Calculated properties

orthorhombic Al3PAsSb (Imm2) (same cell size and shape as Ga3PAsSb) was studied in PBE+D3, where its theoretical lowest direct band-gap energy E_dir equals 1.193 eV. orthorhombic PtPdNiSi (Pmc2_1) was studied in LAK, where its density of states within about 0.2 eV of the Fermi energy equals 0.501 states/eV per atom.